First-principles data

* TlSrMg$_3$V$_3$O$_{12}$ (C2/c), temperature: 300: DFT-HSE06 HSE06 lattice thermal conductivity along the most conductive direction at 300 K 1.79 W/m-K, mean phonon thermal conductivity κ$_{ph}$ at 300 K for isotopically pure material (Boltzmann transport, HSE06) 1.43 W/m-K, four-phonon scattering fraction for heat-carrying phonons at 300 K (BTE, HSE06) 13.9 %, MFP below which phonons contribute 50% of κ$_{lat}$ at 300 K (HSE06, BTE) 3.7 nm, κ$_{ph}$(300 K) along a from HSE06 Boltzmann transport calculations 1.33 W/m-K, bb component of the lattice thermal conductivity tensor at 300 K (BTE with HSE06 force constants) 1.17 W/m-K